Simulation summary

compound	system	theory	remark	result
third intermediate in the aqueous cleavage of the Si-O bond of SiF3-OAl(OH)2(H2O) (a cluster model of a silicate of Al) by HF with H3O⁺	3 further explicit waters, etchant at 1 mol/L, its parts already together, associative path; at this point: adduct	B3LYP-D4/C-PCM	-	length of the Si–O bond to the leaving group 1.814 Å
reaction Ni(dmap)2* → Ni(CH3N(CH3)CHCH(CH3)O)(dmap)* + H* on Ni/Si-terminated NiSi(111)	dmap: 1-dimethylamino-2-propoxide	optB88-vdW//rev-vdW-DF2	this method puts whole depositions too far uphill	surface reaction energy ΔE, each adsorbate in its own cell 0.34 eV
Ge(110), with one F on each top Ge atom	etch step (*Ge)(*GeF)2GeF + H2O(g) → (*Ge)(*GeF)GeF(OH) + *GeHF (H2O breaking the Ge-Ge chain bond), 1.36 nm² cell	r2SCAN+rVV10	not checked against measurements	binding energy of the reactant to the surface (negative if bound) -0.63 eV; E_rxn (product minus isolated reactants) 0.30 eV
non-crystalline In–Ga–Zn oxide with [In]:[Ga]:[Zn] = 2:1:3	O atom (neighbours Ga at 1.82 Å (which has 4 O), Zn at 1.96 Å (4 O), In at 2.12 Å (6 O)), non-defective cell, melt-quench realization 7, spectrum broadened by 1 eV, photon energies calibrated using the experimental ZnO peak	r2SCAN with half a core hole	such values missed their lab check; a learned potential made the glass	oxygen K-edge photoabsorption onset (defined by σ reaching 0.25 Mb) 531.80 eV; E_centroid (O K-edge XAS, 528–548 eV) 538.93 eV; O K-edge XAS peak position (1st of 4 peaks) 534.0 eV; hν at the 2nd of 4 O K-edge absorption maxima 537.7 eV; oxygen K-edge NEXAFS peak position (3rd peak out of 4) 540.5 eV; O K-edge XANES peak energy (peak 4 of 4) 546.1 eV
baddeleyite-type hafnium oxide	Si-on-Hf substitution complexed with a Sr-on-Hf substitution, charge -1, spin 1/2, about C1 symmetry, nucleus: Sr with 7 O at 2.27 to 2.61 Å, part of the defect, 4.41 Å from the atom with the most spin	DD-PBE0 on HSE06 geometries	this charge is never the stable one; the sign means little, as η is near 1	⁸⁷Sr quadrupolar coupling constant CQ -97.0 MHz
In-Zn-O in the amorphous phase (In:Zn at. ratio 1:3)	H atom (neighbours In at 1.75 Å (which has 4 O), Zn at 1.89 Å (4 O); nearest O at 2.25 and 2.69 Å) at an O vacancy holding two H (charge +2; as one H on metal and a hydroxyl; the missing O was bonded to 3 In and 1 Zn; nearest metals Zn at 1.7 Å, In at 2.0 Å, In at 2.6 Å, In at 3.0 Å and In at 3.6 Å)	LAK on r2SCAN geometries	such values missed their lab check, which had only other elements; a learned potential made the glass	²H C_Q 0.070 MHz; electric field gradient asymmetry parameter 0.12
hydroxylated (-111) face of monoclinic-phase ZrO2 bearing 4.5 bridging OH groups per square nanometer	N atom (in C10H31N5Ta; bonded to 2 C and Ta; one of 4 alike) of reacted Ta(NMe2)5 (turned into C10H31N5Ta (with H from the slab, on O)), θ = 0.75 nm⁻²	r2SCAN ΔSCF on r2SCAN+rVV10 geometries	not checked against measurements; other products may be lower	core-level N 1s binding-energy shift relative to N bonded to 2 C and Ta in gaseous Ta(NMe2)5, a mean over 5 such atoms -0.35 eV; ΔEIS(N 1s) relative to N bonded to 2 C and Ta in gaseous Ta(NMe2)5, averaged over 5 such atoms 0.57 eV; final-state effect in the N 1s core-level binding energy shift with respect to N coordinated to 2 C and Ta in gas-phase PDMAT, averaged over 5 such atoms -0.92 eV
bare (11-20) face of 4H-SiC	surface C atom (bonded to H and 3 Si; level with the adsorbate-free surface's top heavy atom) beside reacted HCl (split into Cl (on Si) and H (on C)), θ = 0.93 nm⁻²	HSE06 ΔSCF on r2SCAN+rVV10 geometries	other products may be lower	EB(C 1s) (adsorbate-free surface E_vac = 0, calibrated to one experimental line) 288.90 eV; C 1s relative binding energy (substrate line set to zero) 1.00 eV